Pd3Rh4PtAg4 in Cm, #8; DFT-HSE06; enthalpy of formation 0.12 eV atom⁻¹
NbNiSi2 in P4/nmm, (100) surface, 5.3 Å film; DFT-HSE06; density of states within about 0.2 eV of the Fermi energy 0.427 states/eV per atom; spin polarization around the Fermi energy 21.81 %; largest local spin magnetic moment μ_spin 0.623 μ_B
α-gallium oxide in R-3c, #167; OFR2; theoretical E_gap 2.85 eV [lab value: band gap 5.1 eV (α, corundum)]
Ti2Ir3Rh3 in P-6m2, #187, vanadium incorporated on the titanium sublattice (site 2 of 2), 1 out of 6; HISS; density of states within about 0.4 eV of the Fermi energy 0.542 states/eV per atom
Sc2RhGa3 (10-10) in P63/mmc, #194, thickness t = 9.1 Å; HSE12s; density of states within about 0.2 eV of the Fermi energy 0.443 states/eV per atom
LaCoAs2 in P4/nmm, #129, neutral arsenic-on-cobalt antisite, vs. pure elements, 32 atoms/cell; MACE-MPA-0 (machine-learned potential); defect formation enthalpy ΔHf 2.00 eV
Sn4Si4CGe7 in P1, #1, antimony incorporated on the silicon sublattice (site 4 of 4), 1 out of 8; DFT-r2SCAN; ΔE_sub 0.73 eV
NbNiSi (001) in Pnma, #62, thickness t = 14.0 Å; vdW-DF-cx; electron work function 3.93 eV
FeIrPt6 in I4/mmm; HISS; magnetic moment 0.71 Bohr magnetons per atom
Co4Ni3 (0001) in P63/m, #176, thickness t = 5.9 Å; DFT-r2SCAN; electron work function 4.94 eV
Fe16Pt15Sb in I4/mmm, #139; DFT (LDA); density of states within about 0.4 eV of the Fermi energy 0.813 states/eV per atom; spin polarization around the Fermi energy -45.43 %; largest local spin magnetic moment μ_spin 2.918 μ_B
VNi14Si in P4/mmm, #123; PBEsol+DMFT; maximum long-time d-shell magnetic moment in the paramagnetic phase 0.364 μ_B; max. instantaneous d moment 1.887 μ_B